First-principles data

Task: estimate the transition-state theory on rev-vdW-DF2//r2SCAN+rVV10 result for MoCl5 adsorbed on a full inhibitor layer of hexanethiol (bound by HexSH → C6H13* + S* + ½ H2; 2.6 per nm²) on bare Mo(110) (1.54 nm² cell) (remark: not checked against measurements; the adsorbed precursor is ionized, so this holds only at about one per cell; with estimated vibrations).
Answer: kB T² d ln k_des/dT for molecular desorption at 400 °C 1.44 eV, common logarithm of k_des in s⁻¹ for the molecularly adsorbed species leaving intact at 250 °C 2.9, common logarithm of k_des in s⁻¹ for the molecularly adsorbed species leaving intact at 400 °C 6.0 and common logarithm of k_des in s⁻¹ for the molecularly adsorbed species leaving intact at 550 °C 8.0

Task: estimate the r2SCAN+rVV10 result for yttrium-doped tetragonal HfO2 (space group P42/nmc) with Y on 6.25% of its cation sites and compensating vacancies on 1.56% of its O sites (fully relaxed, single Hf30Y2O63 SQS) (remark: not checked against measurements).
Answer: direction-averaged optical permittivity 4.72

Task: estimate the DD-RSH-CAM result for Be on Al's site in α-Al2O3 (R-3c) (remark: the host's gap may be too wide; this method missed its lab check).
Answer: acceptor ionization energy (-/0) 2.65 eV and (-/0) acceptor level below the conduction band 7.33 eV

Task: estimate the r²SCAN result for a Si dangling bond (two Si and one O back bonds) near the interface of La-doped HfO2/SiO2/Si(001) (distance from interface 4 0.4 Å, within Si, underside (001) face adjoining SiO2) (remark: one site in one model; shallow levels aren't counted).
Answer: most stable charge state over the full Si bandgap 0.00 e